{"compound": "manganese orthosilicate", "space_group": "No. 62", "method": "r2SCANh", "largest atomic moment [μB]": 4.25, "magnetisation [T]": 0.00, "lead of parallel spins over the best other order [meV per magnetic atom]": -28, "observed": "ordered moment = 2.56 μB (tephroite, single crystal, for Mn, 20 K, M1 site, antiferromagnetic component, in applied magnetic field, polarized neutron diffraction)"}
{"compound": "La2Pt4In3", "space_group": "C2/m", "method": "r2SCAN meta-GGA", "density [g/cm³]": 10.97, "energy above competing phases [meV/atom]": 90, "cohesive energy [eV/atom]": 5.09, "states at Fermi level [per eV per atom]": 0.49}
{"compound": "In2SnTe", "space_group": "No. 122", "method": "r2SCAN meta-GGA", "net moment [μB per atom]": 0.00}
{"compound": "CdGe2Na2Se6", "space_group": "No. 9", "system": "Fe at an interstitial site (Fe_i)", "method": "r2SCAN+rVV10", "volume that one added Fe atom takes up [Å³]": 9.4, "change of the cell's net moment with one Fe atom added [μB]": 4}
{"compound": "NaSrCaSi4O10F", "space_group": "P-1", "system": "(110) surface", "method": "r2SCAN meta-GGA", "surface energy [J/m²]": 0.94}
{"compound": "Ti2Rh5Al", "space_group": "Pbam", "method": "DFT (PBEsol)", "bulk modulus [GPa]": 235}
{"compound": "Ag4Bi2O5", "space_group": "Pnna", "system": "(101) surface", "method": "r2SCAN+rVV10", "semilocal electron affinity [eV]": 3.03, "semilocal ionisation energy [eV]": 5.01}
{"compound": "Ir2MgNd2", "space_group": "No. 127", "method": "r2SCAN meta-GGA", "bulk modulus [GPa]": 93}
{"compound": "Ca7N6Si", "space_group": "No. 60", "method": "r2SCAN meta-GGA", "net moment [μB per atom]": 0.00}
{"compound": "rubidium pyroselenite", "space_group": "No. 1", "method": "r2SCAN meta-GGA", "energy of formation [eV per atom]": -1.34}
{"compound": "CoIr3", "space_group": "No. 139", "system": "dilute Zr dopant", "method": "r2SCAN meta-GGA", "heat of solution of Zr [eV]": -1.88, "heat of solution of Zr at saturation [eV]": 1.33, "change of volume by one atom of Zr [Å³]": 9.1}
{"compound": "Ni34Mn3O40", "space_group": "I4/mmm", "method": "r2SCAN+U", "net moment [μB per atom]": 0.04}
{"compound": "OTi3Zn2", "space_group": "No. 213", "method": "r2SCAN+rVV10", "volume [Å³ per atom]": 13.0}
{"compound": "RbSbF5", "space_group": "P1", "method": "r2SCAN with spin-orbit coupling", "spin splitting at the valence edge in r2SCAN [meV]": 1, "linear coefficient of the valence edge's spin splitting in r2SCAN [eV Å]": 0.04, "share of Rashba's pattern in the valence edge's spins in r2SCAN [%]": 0.00, "spin splitting at the conduction edge in r2SCAN [meV]": 0.000, "linear coefficient of the conduction edge's spin splitting in r2SCAN [eV Å]": 0.03}
{"compound": "defect chalcopyrite HgAl2Se4", "space_group": "I-4", "method": "HSE06 hybrid DFT", "calculated band gap [eV]": 2.46}
{"compound": "AlCa2Zn16", "space_group": "No. 160", "method": "r2SCAN meta-GGA", "bulk modulus [GPa]": 80}
{"compound": "Ba3TlN", "space_group": "C2/m", "system": "(310) surface", "method": "r2SCAN meta-GGA", "surface energy [J/m²]": 0.41}
{"compound": "La2MgNbO6", "space_group": "No. 14", "method": "HSE06 hybrid DFT", "calculated least direct gap [eV]": 1.68}
{"compound": "As8Cd8RhSb8Sn7", "space_group": "No. 1", "method": "r2SCAN+rVV10", "density [g/cm³]": 5.82, "energy above competing phases [meV/atom]": 89, "cohesive energy [eV/atom]": 2.81, "states at Fermi level [per eV per atom]": 0.16}
{"compound": "Pd2PtSc8", "space_group": "No. 12", "method": "r2SCAN meta-GGA", "remark": "the magnetic order is undecided", "net moment [μB per atom]": 0.07}
{"compound": "In6O12W", "space_group": "No. 148", "method": "the study of doping limits (r2SCAN, against HSE06's band edges)", "n-type doping limit below the conduction-band bottom [eV]": 0.02, "p-type doping limit above the valence-band top [eV]": 2.08}
{"compound": "C3Hf4P", "space_group": "No. 166", "method": "r2SCAN meta-GGA", "shear modulus [GPa]": 162, "Young's modulus [GPa]": 388}
{"compound": "Hf11N12", "space_group": "P-1", "system": "(001) surface", "method": "r2SCAN meta-GGA", "surface energy [J/m²]": 1.47}
{"compound": "Li4Mn3O16Ti5", "space_group": "No. 8", "method": "r2SCAN+U", "energy of formation [eV per atom]": -2.77}
{"compound": "Ag3Cu3P2S8", "space_group": "No. 1", "method": "a fit to the RPA's screening (on r2SCAN's bands)", "inverse range of the screening [Å⁻¹]": 1.30}
{"compound": "Al6CoPb2", "space_group": "No. 189", "method": "r2SCAN meta-GGA", "energy of formation [eV per atom]": 0.06}
{"compound": "Mg2Pt3Sn2", "space_group": "R3m", "system": "(11-20) surface", "method": "r2SCAN meta-GGA", "work function [eV]": 4.31}
{"compound": "NTlZr2 MAX phase", "method": "HSE06 hybrid DFT", "calculated band gap [eV]": 0.00}
{"compound": "MnP-type palladium monogermanide", "space_group": "No. 62", "system": "dilute Cr dopant", "method": "DFT-LDA", "heat of solution of Cr [eV]": 0.34, "heat of solution of Cr at saturation [eV]": 0.58, "change of volume by one atom of Cr [Å³]": -4.2}
{"compound": "TlErTe2", "space_group": "R-3m", "system": "(10-17) surface", "method": "r2SCAN+rVV10", "surface energy [J/m²]": 0.44}
{"compound": "post-titanite CaGe2O5", "method": "r2SCANh", "energy of formation [eV per atom]": -2.29}
{"compound": "O8Ta2Zn3", "space_group": "No. 15", "system": "(110) surface", "method": "r2SCAN meta-GGA", "surface energy [J/m²]": 0.74}